Simulation summary

We ran PBEsol on r2SCAN+rVV10 geometries on perovskite SrZrO3 ((001) film at +3% biaxial strain, space group Pnma, pseudocubic axes a ≤ b) (remark: not checked against measurements) and found that its avg. Sr Born effective charge (BEC, aa component) is 2.53 e, its average Born dynamical charge of Sr along b is 2.53 e, its mean Z*cc(Sr) is 2.42 e, its avg. Zr Born effective charge (BEC, aa component) is 5.85 e, its average Born dynamical charge of Zr along b is 5.85 e and its mean Z*cc(Zr) is 6.12 e.
We ran DFT-PBEsol on wurtzite Al0.83Sc0.17N with Ga on 16.7% of the cation sites (stress-free, one quasi-random Al32Sc8Ga8N48 cell) (remark: the same calculation in r2SCAN+rVV10 missed its lab check) and found that its ε∞ perpendicular to c is 5.19 and its ion-clamped dielectric constant parallel to c is 5.43.
When HfO2:Si (Pca2₁, Si on 6.25% of cation sites) (in-plane lattice fixed to the polar phase's (111) plane at +1% biaxial strain, most stable orientation of this phase, one Hf30Si2O64 special quasirandom structure) is calculated with r2SCAN+rVV10 (remark: not checked against measurements), the short lattice constant of the pseudocubic cell is 5.000 Å, the length of the middle pseudocubic axis is 5.022 Å and the largest pseudocubic lattice parameter is 5.304 Å.
When thermal ALD of Rh on Rh(111) from Rh(acac)(cod), then chd (doses: 10 Pa for 2 s then 100 Pa for 10 s, with 5 s purges, acac: acetylacetonate, chd: 1,3-cyclohexadiene, cod: 1,5-cyclooctadiene) is calculated with a mean-field microkinetic model on rev-vdW-DF2 (worse than guessing on published processes) (remark: this model missed its lab check; the model has no sink for the precursor's carbon, so any that stays limits growth; no growth of Rh, with solid C favoured; that may be false, as this functional puts deposition too far uphill), the net number of Rh atoms deposited per unit area per cycle at 200 °C is 0.00 atoms/nm², the net number of Rh atoms deposited per unit area per cycle at 300 °C is 0.00 atoms/nm² and the net number of Rh atoms deposited per unit area per cycle at 400 °C is 0.00 atoms/nm².